DFT results

We ran B3LYP-D4/C-PCM with 12 explicit outer waters on aqueous [Co(OH)2(H2O)4] (octahedral, quartet) and found that its mean bond length from Co to hydroxide is 2.029 Å, its mean bond length from Co to water is 2.272 Å, its mean number of hydrogen bonds donated to the outer waters is 9.5 and its mean number of hydrogen bonds accepted from the outer waters is 7.